Computed values

formula; symmetry; system; theory; remark; energy relative to the C2 order with 100% unlike pairs [meV/atom]
ScYSi2O7; C2/m; ordering with C2 symmetry, 67% of pairs unlike; DFT (PBEsol); -; 0.642
TeSe; P1; ordering with P1 symmetry, 33% of pairs unlike; DFT (PBEsol); -; 27.38
LuScSi2O7; C2/c; C2 order with 33% unlike pairs; WC; doubtful: it includes the strain energy of another functional's geometry; 10.01